Simulation summary

NiCl_ad on the NiAl(110) facet terminated by both Al and Ni and already bearing CH3CH(CH2)CH3 at a surface density of 3.2 nm⁻², simulation cell of 0.94 nm² in the surface plane; r²SCAN+rVV10//rev-vdW-DF2 (remark: the same calculation in rev-vdW-DF2 missed its lab check on clean surfaces); E_form (ref. Ni(s), HCl(g), H2(g)): -0.64 eV; adsorption energy difference from the bare surface (positive if weaker): -0.25 eV
shorted metal-ferroelectric-metal structure of Pca2_1 Hf0.5Zr0.5O2(001) with Ti-terminated TiN(111) as top and bottom electrodes, 8 cation planes thick, ordered alloy, rock-salt TiN strained to fit the film, abrupt single-domain model, polarization counted from cubic fluorite, polarized from bottom to top, with one added O atom in the top electrode, one per 79 Å², neutral cell, planes counted from the interface that the polarization points away from; r²SCAN+rVV10 (remark: not checked against measurements; an electrode reconstructed; the defect may be spread over several sites; the film became distorted at an interface); cation ⟨q_Bader⟩ in cation layer 7: 2.54 e; cation ⟨q_Bader⟩ in cation layer 8: 2.08 e
Me3SiNMe2 on the clean TiC(100) surface, intact molecule, surface coverage 0.82 nm^-2; rev-vdW-DF2 (remark: the same calculation in r2SCAN+rVV10 missed its lab check); energy of adsorption, negative when adsorption is favorable: -0.95 eV
Σ5 (670)/(9-20)[001] asymmetric tilt grain boundary in fcc Rh; DFT-r2SCAN; smallest distance between two Rh atoms: 2.39 angstrom
gas-phase conversion of Mo(NH2)F5 to Mo(NH2)2F4 via protonolysis by NH3 with release of HF; ωB97X-D3(BJ); r(Mo–F) of the reacting bond in the first reactant: 1.83 angstrom; first-reactant Mayer bond order for the Mo–F bond that undergoes reaction: 0.95; Hirshfeld charge of Mo in the first reactant: 1.07 e; H–N bond length (reacting bond, second reactant): 1.01 angstrom; Mayer bond order of the second reactant's reacting hydrogen–nitrogen bond: 1.00
Si0.5Ge0.5(100)-(2×1):Cl with one Cl per dimer atom, Al atom (in C4H10AlO; bonded to O and C, and to Cl of the surface) of reacted AlMe2(OiPr) (split into C4H10AlClO (with Cl from the slab, with no bond to the surface) and CH3 (on Ge)), coverage = 0.82/nm2; r²SCAN ΔSCF on r²SCAN+rVV10 geometries (remark: its lab check passed, but had no case like this; one random arrangement of the alloy; its calibration, in a metal, may not carry over; other products may be lower); Al 2p3/2 core ionization energy (relative to the vacuum level of the surface with no adsorbate, calibrated using one experimental peak): 79.65 eV
Hf–O rupture in Hf(OH)3–OTi(OH)3 by H3O⁺-accompanied HF in aqueous medium (cluster model, doped or mixed HfO2), 3 additional explicit water molecules, 1 M preassociated etchant, incoming ligand binds to the metal first; ωB97M-V/SMD//B3LYP-D4 (remark: this method missed its lab check; the metal has fewer neighbors than in many solids, so may react far more easily than its film; the metal may hold too few waters; ωB97M-V's barriers on metals are below measured ones; forms with a further bridge, which can be much lower, were left out); per-bond log10 TST rate (rate in s⁻¹) for 1 M preassociated etchant at T = 25 °C: 0.5
strontium monoxide (space group Fm-3m, No. 225), cleavage on the (100) plane, separated between two adjacent mixed Sr–O layers, originally 2.58 Å apart; DFT-r2SCAN (remark: not checked against measurements); relaxed W_sep (1×1 cell, total for the two surfaces): 1.229 J/m²; unrelaxed work of separation (both surfaces combined): 1.279 J/m²; σ_max of the rigid traction–separation curve: 9.44 GPa; opening δ at σ_max: 0.45 angstrom; unrelaxed cleavage energy per broken bond: 0.53 eV
Ti substituting for Si at the (111) twin boundary in MnP-type NiSi, substituting on the most compressed Si site, one solute atom per 1.14 nm²; DFT-r2SCAN (remark: not checked against measurements); E_seg vs. substitutional solute in bulk NiSi (E_seg < 0: segregation favored): -0.24 eV
a CuInP2S6-type monolayer of CuSbP2Se6, uniform polarization reversal at fixed lattice; DFT-r2SCAN (remark: not checked against measurements); polarization switching barrier: 93.29 meV per 10-atom cell
metallic silver (space group Fm-3m, No. 225), dissolved Ti; PBEsol on r²SCAN geometries (remark: the same calculation in r2SCAN missed its lab check on differences between solutes); equilibrium E_a for diffusion via vacancies, from the ground-state site: 1.99 eV
trimethylsilylated α-cristobalite SiO2(101) (2.4 OSiMe3/nm², 2.4 OH/nm²), C atom (in a molecule with no bond to the surface; bonded to H and 2 C; one of 5 alike) of intact adsorbed SiPh(OMe)3, coverage = 0.61/nm2; r²SCAN ΔSCF on r²SCAN+rVV10 geometries (remark: its lab check passed, but had no case like this; one of several forms of this termination); C 1s core ionization energy (relative to the vacuum level of the surface with no adsorbate, calibrated using one experimental peak): 289.98 eV
nickel disilicide (space group Fm-3m, No. 225), complex of a Ti interstitial and the Ni vacancy, in a hole beside the vacant site; DFT-r2SCAN (remark: not checked against measurements; the real crystal may never be dilute in its defects); formation-energy difference from Ti_Ni: -0.18 eV; formation energy relative to the most stable Ti site in the extreme Ni-rich limit, where a native defect has zero formation energy: 1.52 eV; formation energy relative to the most stable Ti site in the extreme Si-rich limit, where a native defect has zero formation energy: 0.00 eV; formation energy relative to the most stable Ti site, at the midpoint of the chemical potential range: 0.49 eV
amorphous multicomponent oxide with In, Ga and Zn cations in a mole ratio of 1:4:1, Ga atom (bonded to 4 O at 1.81 to 1.92 Å) (the higher in coupling of 2 such), quenched, defect-free, sample ID 3; LAK on r²SCAN geometries (remark: such values missed their lab check; a learned potential made the glass); ⁷¹Ga QCC (C_Q): 25.8 MHz
diamond-cubic germanium (space group Fd-3m, No. 227), complex of a substitutional B impurity and a substitutional S impurity, at the measured lattice, charge 0, spin 1/2, about Cs symmetry, nucleus: Ge with 4 Ge at 2.42 to 2.44 Å, 2.42 Å from the atom with the most spin; PBEsol on HSE06 geometries; net spin within the atom's Voronoi cell: 0.035 electrons
rutile tin(IV) oxide, In incorporated on the Sn sublattice, charge +1, spin 1, about C2v symmetry, nucleus: Sn with 6 O at 2.00 to 2.17 Å, 2.17 Å from the atom with the most spin, mean of 2 alike; PBEsol on HSE06 geometries (remark: not a gapped ground state in this method; the isotropic part lacks core polarization); Fermi contact term of the ¹¹⁹Sn hyperfine interaction: 74.6 MHz; axial component b of the tin-119 hyperfine tensor (A∥ = A_iso + 2b): 1.53 MHz
hexagonal lanthanum sesquioxide (space group P-3m1, No. 164), complex of Ge incorporated on the La sublattice and the La vacancy, charge -1, spin 1/2, about C1 symmetry, nucleus: O with 4 La at 2.37 to 2.48 Å, 2.78 Å from the atom with the most spin; DFT-HSE06 (remark: this charge is never the stable one); isotropic hyperfine parameter a for ¹⁷O: -8.20 MHz; ¹⁷O anisotropic HFCC A_aniso (A∥ = A_iso + 2A_aniso): -9.41 MHz; electric quadrupole interaction constant eQV_zz/h of O-17: -1.14 MHz; electric field gradient asymmetry parameter: 0.09; net spin within the atom's Voronoi cell: 0.053 electrons; s-orbital spin population in the atom's PAW sphere: 0.001 electrons
gas-phase dissociation Co(vtms)(CO)2(NO)⁺ → Co(vtms)(CO)(NO)⁺ (rearranged) + CO, vtms: vinyltrimethylsilane; ωB97M-V//ωB97X-D3(BJ) (remark: not checked against measurements; far from the other functionals; spin-contaminated); dissociation energy at 0 K: 0.72 eV
gaseous NbH4, name: niobium tetrahydride; binary-encounter-Bethe (BEB) theory on G0W0 levels//ωB97X-D3(BJ) (remark: not checked against measurements); Maxwellian-averaged ionization rate coefficient at an electron temperature of 2 eV: 3.3e-16 m³/s; Maxwellian-averaged ionization rate coefficient at an electron temperature of 3 eV: 2.5e-15 m³/s; Maxwellian-averaged ionization rate coefficient at an electron temperature of 5 eV: 1.5e-14 m³/s; Maxwellian-averaged ionization rate coefficient at an electron temperature of 10 eV: 6.6e-14 m³/s
clean InSb(110), reaction GaCl3(g) → GaCl2* + Cl* (dissociative adsorption; GaCl2 goes to the Sb atom and Cl to the In atom) at two bonded surface atoms (bare In and bare Sb), 1.80 nm² cell; transition-state theory on rev-vdW-DF2//r²SCAN+rVV10 (remark: r2SCAN+rVV10 missed its lab check on barriers); log k (base 10, s⁻¹) referenced to the adsorbed state, T = 300 °C: 5.9; log k (base 10, s⁻¹) referenced to the adsorbed state, T = 400 °C: 6.9; log k (base 10, s⁻¹) referenced to the adsorbed state, T = 500 °C: 7.7
wurtzite GaN (space group P63mc), Ge on Ga's site next to Mn on Ga's site, charge +1, spin 2, about C1 symmetry; r²SCAN on HSE06 geometries; sum of Ga atomic spin populations: 0.11 electrons; sum of Ge atomic spin populations: 0.01 electrons; sum of Mn atomic spin populations: 3.73 electrons; sum of N atomic spin populations: 0.15 electrons
decomposition of surface-bound MoO2I2 to surface-bound MoO2I and I on Mo(110) with 8.9 coadsorbed C atoms per nm², simulation cell of 1.12 nm² in the surface plane; r²SCAN+rVV10//rev-vdW-DF2 (remark: the same calculation in rev-vdW-DF2 missed its lab check on clean surfaces' barriers; the surface itself rearranges; the layer rearranges into a higher form than its reference, and a lower one may exist; the layer has a lower arrangement that the search missed; may include a further rebuilding of the surface); transition-state energy relative to the separately adsorbed products: 0.40 eV
amorphous La2Si2O7, reaction Si-O + HF → Si-F + H-O of one molecule with one Si-O bond, at one 1.6 Å bond picked as typical, with the attacked Si bonded to 4 O, and the leaving O to 1 Si and 2 La at angles of 124° and 134° to the bond; r²SCAN+rVV10 (remark: this method missed its lab check on reaction energies; a learned potential made the glass; other bonds change too; the search is unsure in glasses with a metal; the molecule splits at another bond first); reaction energy relative to the gas-phase molecule and the pristine glass (negative = exothermic): -0.48 eV
bixbyite In2O3 (space group Ia-3), N on O's site next to Zn on In's site, charge +4, C1 symmetry, local vibrational mode: the 3rd highest of 4 found about its light atoms; HSE06 at r²SCAN's lattice (remark: its lab check passed, but had no case like this; the defect has a further local mode, which wasn't calculated); harm. freq.: 835 cm⁻¹
SiH2I2* dissociation to SiH2I* + I* on the (10-12) face of Si-terminated NbSi2 carrying 3.9 N(CH3)2 per nm², simulation cell of 1.53 nm² in the surface plane; harmonic transition-state theory on rev-vdW-DF2 (remark: this method missed its lab check on clean surfaces' barriers; the layer rearranges into a higher form than its reference, and a lower one may exist; any barrier to entering the layer is left out; only an estimate, as no saddle converged); log10(s_r) at 300 °C, with s_r the reactive sticking coefficient without blocking by the layer: -8.0
the reaction CoCp(CO)2* → Co(CO)2* + (Cp)* on Si-terminated CoSi2(111) precovered with 8.1 Cl per nm², 1.49 nm² cell; r²SCAN+rVV10//rev-vdW-DF2 (remark: the same calculation in rev-vdW-DF2 missed its lab check on clean surfaces' barriers; the surface itself rearranges; a lower path may have been missed; only an estimate, as no saddle converged; DFT didn't follow the whole path); forward activation barrier from the adsorbed reactant: 2.12 eV; transition-state level on the energy profile, with the gas-phase reactant as zero: 1.58 eV
gas-phase product complex Ta(N(CH3)2)4(NH2NH)·HN(CH3)2 from the protonolysis Ta(N(CH3)2)5 + N2H4, singlet spin state; ωB97X-D3(BJ); d(H–N) for the bond formed by the reaction: 1.03 angstrom; H-N Mayer bond order (bond formed by the reaction): 0.89
aqueous-phase Si–O bond cleavage of Si(NH2)(OH)2–OSiH3 (silicon oxynitride cluster) involving two HF, associative mechanism, not the lowest pathway located, 3 additional explicit waters, preformed etchant complex at 1 mol/L; LC-ωPBE-D3(BJ)/SMD//B3LYP-D4 (remark: this method missed its lab check); activation free energy at 25 °C (largest rise from the reactants or any earlier minimum): 44.6 kJ mol⁻¹
boron nitride (space group F-43m, No. 216), complex of the B vacancy and a H interstitial, charge -1, spin 1/2, about Cs symmetry, nucleus: B with 4 N at 1.49 to 1.60 Å, 3.06 Å from the atom with the most spin, mean of 2 alike; DFT-HSE06; e²qQ/h for ¹¹B: -1.10 MHz; electric field gradient asymmetry parameter: 0.11; net spin within the atom's Voronoi cell: -0.002 electrons; s-orbital spin population in the atom's PAW sphere: -0.001 electrons; N_p↑ − N_p↓ in the atom's PAW sphere: -0.002 electrons
gas-phase conversion of Ti(CH3O)2Cl2 to Ti(CH3O)3Cl via protonolysis by CH3OH with release of HCl; CCSD(T)//ωB97X-D3(BJ) (remark: the same calculation in ωB97M-V missed its lab check on transition metals' reaction enthalpies); enthalpy of reaction at 298 K: 12.5 kJ mol⁻¹
GaAl7N8 (space group Cm), Pd on Ga's site, an ordered alloy; DFT-r2SCAN (remark: the spin is unsure); Pd local moment for q = +2 (PAW sphere): 0.39 Bohr magnetons; Pd local moment for q = +1 (PAW sphere): 0.80 Bohr magnetons; Pd local moment for q = 0 (PAW sphere): 1.33 Bohr magnetons; Pd local moment for q = -1 (PAW sphere): 1.05 Bohr magnetons; Pd local moment for q = -2 (PAW sphere): 0.59 Bohr magnetons
interstitial H near the interface of amorphous HfO2 on amorphous SiO2, 0.8 Å into the amorphous HfO2 from interface 1, bonded to 1 O at charge +1, bonded to 2 Hf at charge -1; DFT-r2SCAN (remark: one site in one model; the H stays a proton, with its electrons on the stack's own atoms; the same calculation in HSE06 missed its lab check); defect effective U parameter centered on charge state 0: -2.52 eV